Computed values

When hexagonal diamond (C) (-2% (0001) biaxial strain) is calculated with LCBOP (force field), the lowest optical phonon at the zone centre (negative if imaginary) is 719.8 cm⁻¹.

We ran PET-OMAD-S (machine-learned potential) on orthorhombic Ga$_3$AlAs$_4$ (Pmm2, no. 25) (+2% biaxial (100) strain at constant perpendicular cell length) and found that its lowest optical phonon at the zone centre (negative if imaginary) is 68.77 cm⁻¹.

When tetragonal RhNi$_5$Al$_6$ (P4/mmm, no. 123) is calculated with MACE-MPA-0 (machine-learned potential), the lowest optical phonon at the zone centre (negative if imaginary) is 72.59 cm⁻¹.

We ran PET-MAD-S 1.6+D3(BJ) (machine-learned potential) on Zr3TiS4Se4 (P3m1) and found that its lowest optical phonon at the zone centre (negative if imaginary) is 18.28 cm⁻¹.

We ran DFT-LDA on trigonal GaAlNP (P3m1, no. 156) and found that its lowest optical phonon at the zone centre (negative if imaginary) is 112.4 cm⁻¹.

We ran PBE+D3(BJ) on hexagonal WSSe (P$\bar{6}$m2, no. 187) and found that its lowest optical phonon at the zone centre (negative if imaginary) is 28.10 cm⁻¹.

When tetragonal LiBSiSe$_4$ (I$\bar{4}$, no. 82) is calculated with DFT (PBEsol), the lowest optical phonon at the zone centre (negative if imaginary) is 73.24 cm⁻¹.

When trigonal MgCd$_2$PAs (P3m1, no. 156) (+1.2% uniaxial strain parallel to [11$\bar{2}$0]) is calculated with DFT (PBEsol), the lowest optical phonon at the zone centre (negative if imaginary) is 71.46 cm⁻¹.

We ran PET-OMat-S (machine-learned potential) on Mo3B (Cmcm) and found that its lowest optical phonon at the zone centre (negative if imaginary) is 136.7 cm⁻¹.

When monoclinic MoCr$_3$O$_8$ (P2/m, no. 10) is calculated with PET-OMat-S (machine-learned potential), the lowest optical phonon at the zone centre (negative if imaginary) is 92.12 cm⁻¹.

We ran PET-OMat-S (machine-learned potential) on rhombohedral Hf$_3$Nb$_2$N$_5$ (R$\bar{3}$m, no. 166) and found that its lowest optical phonon at the zone centre (negative if imaginary) is 79.30 cm⁻¹.

When tetragonal Fe$_3$Ag$_3$Sb$_2$ (P4mm, no. 99) is calculated with MACE-MPA-0 (machine-learned potential), the lowest optical phonon at the zone centre (negative if imaginary) is 39.39 cm⁻¹.